Calculated properties

HgGa₄As₄Se (No. 160) ([11̄00] axis strained uniaxially by +3.6%) was studied in DFT-HSE06, where its calculated energy gap equals 0.76 eV.